First-principles data

[r²SCAN on r²SCAN+rVV10 geometries] adsorbate-free Co(0001), intact adsorbed CO, adsorption density 1.19 nm⁻²: adsorbate-modified work function = 5.34 eV